Calculated properties

| compound | space group | case | theory | remark | result |
|---|---|---|---|---|---|
| Cu4InSb | F-43m | Pb substituting for Sb, 1 in 4 | LDA | doubtful: it includes the strain energy of another functional's geometry | substitutional energy 0.13 eV |
| Pd12Ag3Cu | P4/mmm | - | r2SCAN | - | density of electronic states g(E) within roughly 0.4 eV on either side of the Fermi level 0.903 states/eV per atom |
| Ti3CuAl2 | P2/m | (001) face, 13.7 Å thin film | r2SCAN+D3(BJ)-ATM | - | work function 4.26 eV |
| Ti2Pd3 | C2/m | - | rMS-RPBEl | - | density of electronic states g(E) within roughly 0.4 eV on either side of the Fermi level 0.752 states/eV per atom |